We ran r2SCAN on NiCrTiS4 (Imma) and found that its mean voltage with Li down to 0.05 V is 1.39 V, its capacity for Li down to 0.05 V is 748 mAh/g and its change of volume with Li down to 0.05 V is 87 %.
When orthorhombic La₁₂Ni₅In (No. 71) (non-spin-polarized) is calculated with r2SCAN, the formation energy is -0.28 eV per atom.
When α-sodium antimony disulfide is calculated with derived from r²SCAN and from the RPA on the volume (on PBEsol's orbitals), the shrinkage by the RPA is 3.1 %.
When Li2RhGe (F-43m) is calculated with r2SCAN, the formation energy is -0.52 eV per atom.
When orthorhombic CaPbZr₂O₆ (No. 26) is calculated with r²SCANh, the magnetic moment is 0.00 μB per atom.
When Be2TeSe (R3m) is calculated with diffusion Monte Carlo on cohesion (with LDA's fixed nodes), the cohesive energy by diffusion Monte Carlo is 3.63 eV per atom.
We ran HSE06 on orthorhombic bismuth metasilicate (No. 36) and found that its theoretical band gap is 4.02 eV.
When hexagonal SmHI₂ (No. 194) is calculated with rev-vdW-DF2, the density is 6.14 g/cm³ and the energy above competing phases is -74 meV/atom.